DFT results

| Compound | Space group | Theory | Mass per unit volume [g/cc] | ΔE vs. competing phases [meV atom⁻¹] | Cohesive energy [eV/atom] | Total density of states (TDOS) at EF [per eV per atom] |
|---|---|---|---|---|---|---|
| GdMg2 | Fd-3m | r²SCAN | 4.28 | -12 | 2.59 | 0.75 |